First-principles data

Compound  Space group  Method  Result
Li$_2$SrCa$_2$O$_4$  R$\bar{3}$m  an optimally tuned hybrid (PBE-based, with a spin-orbit correction)  theoretical band gap indirectness (E$_{dir}$ − E$_g$) from the optimally tuned hybrid 0.32 eV
Rb$_2$SnAs$_2$  Ibam  an optimally tuned hybrid (PBE-based, with a spin-orbit correction)  theoretical band gap indirectness (E$_{dir}$ − E$_g$) from the optimally tuned hybrid 0.20 eV
B1 NaF  -  an optimally tuned hybrid (PBE-based)  theoretical band gap indirectness (E$_{dir}$ − E$_g$) from the optimally tuned hybrid 0.00 eV; optimally tuned short-range exact-exchange fraction 47.9 %; spread of the Wannier function used for tuning 0.59 Å²
KLiMoO$_4$  Cc  an optimally tuned hybrid (PBE-based, with a spin-orbit correction)  theoretical band gap indirectness (E$_{dir}$ − E$_g$) from the optimally tuned hybrid 0.01 eV
CsH$_4$F$_5$  Fdd2  an optimally tuned hybrid (PBE-based, with a spin-orbit correction)  theoretical band gap indirectness (E$_{dir}$ − E$_g$) from the optimally tuned hybrid 0.03 eV
double perovskite Sr$_2$CaTeO$_6$  -  an optimally tuned hybrid (PBE-based, with a spin-orbit correction)  theoretical band gap indirectness (E$_{dir}$ − E$_g$) from the optimally tuned hybrid 0.09 eV
defect chalcopyrite ZnGa$_2$Se$_4$  I$\bar{4}$  an optimally tuned hybrid (PBE-based, with a spin-orbit correction)  theoretical band gap indirectness (E$_{dir}$ − E$_g$) from the optimally tuned hybrid 0.00 eV
RbSnBr$_3$  Pna2$_1$  an optimally tuned hybrid (PBE-based, with a spin-orbit correction)  theoretical band gap indirectness (E$_{dir}$ − E$_g$) from the optimally tuned hybrid 0.00 eV
KHPO$_3$F  P2$_1$/c  an optimally tuned hybrid (PBE-based)  theoretical band gap indirectness (E$_{dir}$ − E$_g$) from the optimally tuned hybrid 0.09 eV; optimally tuned short-range exact-exchange fraction 38.8 %; spread of the Wannier function used for tuning 1.02 Å²
HfGeBr6  R-3  an optimally tuned hybrid (PBE-based, with a spin-orbit correction)  theoretical band gap indirectness (E$_{dir}$ − E$_g$) from the optimally tuned hybrid 0.22 eV
BiCl$_3$  P2$_1$/c  an optimally tuned hybrid (PBE-based, with a spin-orbit correction)  theoretical band gap indirectness (E$_{dir}$ − E$_g$) from the optimally tuned hybrid 0.20 eV
K$_2$SiF$_6$  P$\bar{3}$m1  an optimally tuned hybrid (PBE-based)  theoretical band gap indirectness (E$_{dir}$ − E$_g$) from the optimally tuned hybrid 0.01 eV; optimally tuned short-range exact-exchange fraction 47.3 %; spread of the Wannier function used for tuning 0.97 Å²
Ca$_2$CdP$_2$  Cmc2$_1$  an optimally tuned hybrid (PBE-based, with a spin-orbit correction)  theoretical band gap indirectness (E$_{dir}$ − E$_g$) from the optimally tuned hybrid 0.00 eV
KPF$_6$  R$\bar{3}$  an optimally tuned hybrid (PBE-based)  theoretical band gap indirectness (E$_{dir}$ − E$_g$) from the optimally tuned hybrid 0.00 eV; optimally tuned short-range exact-exchange fraction 49.0 %; spread of the Wannier function used for tuning 2.15 Å²
SrLuScO$_4$  Cmc2$_1$  an optimally tuned hybrid (PBE-based, with a spin-orbit correction)  theoretical band gap indirectness (E$_{dir}$ − E$_g$) from the optimally tuned hybrid 0.11 eV
double perovskite Ba2YSbO6  Fm-3m  an optimally tuned hybrid (PBE-based, with a spin-orbit correction)  theoretical band gap indirectness (E$_{dir}$ − E$_g$) from the optimally tuned hybrid 0.00 eV
LiBeSb  P6$_3$mc  an optimally tuned hybrid (PBE-based, with a spin-orbit correction)  theoretical band gap indirectness (E$_{dir}$ − E$_g$) from the optimally tuned hybrid 0.42 eV
hexagonal Li$_2$O$_2$  P6$_3$/mmc  an optimally tuned hybrid (PBE-based)  theoretical band gap indirectness (E$_{dir}$ − E$_g$) from the optimally tuned hybrid 0.00 eV; optimally tuned short-range exact-exchange fraction 42.8 %; spread of the Wannier function used for tuning 1.65 Å²
KBF$_2$(OH)$_2$  Cc  an optimally tuned hybrid (PBE-based)  theoretical band gap indirectness (E$_{dir}$ − E$_g$) from the optimally tuned hybrid 0.04 eV; optimally tuned short-range exact-exchange fraction 43.0 %; spread of the Wannier function used for tuning 1.85 Å²
Sr2ZrTiO6  Fm-3m  an optimally tuned hybrid (PBE-based, with a spin-orbit correction)  theoretical band gap indirectness (E$_{dir}$ − E$_g$) from the optimally tuned hybrid 0.00 eV
KPO$_2$F$_2$  Pnma  an optimally tuned hybrid (PBE-based)  theoretical band gap indirectness (E$_{dir}$ − E$_g$) from the optimally tuned hybrid 0.05 eV; optimally tuned short-range exact-exchange fraction 45.1 %; spread of the Wannier function used for tuning 2.59 Å²
Ba$_2$OI$_2$  Ibam  an optimally tuned hybrid (PBE-based, with a spin-orbit correction)  theoretical band gap indirectness (E$_{dir}$ − E$_g$) from the optimally tuned hybrid 0.28 eV
Cs2ScInBr6  Fm-3m  an optimally tuned hybrid (PBE-based, with a spin-orbit correction)  theoretical band gap indirectness (E$_{dir}$ − E$_g$) from the optimally tuned hybrid 0.00 eV
PbS$_2$O$_7$  P$\bar{1}$  an optimally tuned hybrid (PBE-based, with a spin-orbit correction)  theoretical band gap indirectness (E$_{dir}$ − E$_g$) from the optimally tuned hybrid 0.14 eV